Formula  Space group  Case  Functional  Remark  Result
α-Al2O3  #167  Ag(Al) center, charge 0, spin 1, about C3 symmetry, nucleus: Al with 6 O at 1.86 to 1.99 Å, 2.72 Å from the atom with the most spin  r²SCAN on HSE06 geometries  -  quadrupole coupling constant C_Q(²⁷Al) 3.08 MHz; Voronoi spin population of the atom -0.004 electrons
H* on Cl-precovered, Al/Rh-terminated RhAl(110) (6.9 Cl/nm²)  -  slab area 1.01 × 10⁻¹⁴ cm² per cell  optB88-vdW//rev-vdW-DF2  the same calculation in rev-vdW-DF2 missed its lab check on clean surfaces  reaction energy of formation from gaseous H2 -0.25 eV; E_ads − E_ads(clean surface), positive if weaker 0.19 eV
GaAs  F-43m  Ge on As's site at the As core of the Lomer edge dislocation, Burgers vector 1/2⟨110⟩, line along ⟨110⟩, glide plane (001), core structure: 5/7 ring, one defect per 16.0 Å of line  r²SCAN  the crystal between the cell's cores is strongly sheared  nearest-neighbor distance of Ge at the dislocation core, charge state -1 2.38 Å; q_Löwdin(Ge) at the dislocation core, defect charge q = -1 -0.06 e; lowest-energy site to core center distance (q = -1) 1.9 Å; excess Voronoi cell volume in the defect-free core at its preferred segregation site (charge state -1) 4.2 %
bare (10-10) facet of hexagonal wurtzite ZnO  -  intact adsorbed MeOH, surface coverage 0.75 nm⁻²  r²SCAN on r²SCAN+rVV10 geometries  -  ΔE_vac (adsorbate-covered minus adsorbate-free surface) -0.32 eV
pristine Cu(110) after an uptake of 11.2 Cl atoms nm⁻²  -  recoil ejection of Cl from the surface, outward normal impulse on an outermost chlorine atom bound to the surface via 2 copper neighbors, recoil energy 4.817 eV, one trajectory in a 0.72 nm² simulation cell at 0 K  r²SCAN molecular dynamics  -  restoring force F acting on the recoiling Cl atom at 10.17 fs 1.58 eV/Å; restoring force F acting on the recoiling Cl atom at 21.81 fs 1.79 eV/Å; restoring force F acting on the recoiling Cl atom at 34.98 fs 1.45 eV/Å; restoring force F acting on the recoiling Cl atom at 49.89 fs 1.11 eV/Å; restoring force F acting on the recoiling Cl atom at 66.52 fs 0.73 eV/Å; restoring force F acting on the recoiling Cl atom at 84.66 fs 0.24 eV/Å
cubic Y2O3  -  Ca(Y) center, net charge -1, on the yttrium lattice site with 6 Y–O bonds of 2.28 Å  r²SCAN  such values missed their lab check  initial-state O 1s core-level binding-energy shift relative to the perfect crystal, averaged over 6 atoms 2.4 Å from the defect center -0.55 eV
the gas-phase oxygen transfer Rh(Me-amd)(CO)2 + N2O → RhO(Me-amd)(CO)2 + N2  -  Me-amd: N,N'-dimethylacetamidinate  PW6B95-D3(BJ)//ωB97X-D3(BJ)  the same calculation in ωB97M-V missed its lab check on activation energies; part of the path wasn't followed, so the barrier may be higher; a far lower saddle may exist  activation enthalpy ΔH‡ at 298 K for the singlet pathway from isolated reactants 180.4 kJ mol⁻¹
TiAlN2  #141  C(i) center, ground-state configuration, C kicks out N and occupies its site, 1 N neighbours, host N off lattice sites, μ_C from diamond  r²SCAN  not checked against measurements  solution energy without ZPE correction 4.70 eV
4H-SiC  -  Nb(Si) center, 4H polytype, charge 0, spin 1/2, on the quasi-cubic site of Si, about C1 symmetry, nucleus: Si with 4 C at 1.85 to 1.89 Å, 3.11 Å from the atom with the most spin  DD-PBE0 on HSE06 geometries  not fully relaxed  Voronoi spin population of the atom 0.014 electrons
HfZrO4  #7  Ta(Hf)–Mg(Hf) complex, polar orthorhombic polymorph, (001) planes occupied alternately by hafnium and zirconium, defect with net charge 0, electron spin 1/2 and symmetry close to C1  PBEsol on HSE06 geometries  -  total spin-up minus spin-down population of the Hf atoms -0.01 electrons; total spin-up minus spin-down population of the Mg atoms 0.00 electrons; total spin-up minus spin-down population of the O atoms 1.03 electrons; total spin-up minus spin-down population of the Ta atoms 0.00 electrons; total spin-up minus spin-down population of the Zr atoms -0.02 electrons
Re_2/SiO2(101) (α-cristobalite, 2.4 OSiMe3 nm⁻², 2.4 OH nm⁻²)  -  most stable three-dimensional or standing geometry  r²SCAN+rVV10  may include a change of the surface itself; an atom lies within the surface  min. d(Re–Re), intracluster 2.07 Å; d_min to surface O 2.21 Å; Bader net charge on the supported cluster (positive = electron-deficient) 0.14 e; net Hirshfeld spin moment of the cluster 1.9 μ_B; E_adh (vs. isolated cluster at its as-adsorbed geometry, positive if bound) 1.34 eV
Zn substituting for Hf near the a-HfO2/a-InGaZnO4 interface  -  1.3 Å into amorphous HfO2 from interface 2, site bonded to 6 O, E_F at the VBM of amorphous InGaZnO4, vs hcp Zn and hcp Hf  HSE  one site in one model; a hybrid's energy for a metal is a doubtful reference; not checked against measurements  formation energy (q = -1) 11.17 eV; formation energy (q = -2) 13.03 eV